Computed values

When CuTl2KCl5 (I4cm, No. 108) is calculated with r²SCAN+U+rVV10, the magnetic moment per atom is 0.00 μB per atom.
We ran r²SCAN+rVV10 on GdLiFr2Br6 (Fm-3m, No. 225) and found that its magnetic moment per atom is 0.70 μB per atom.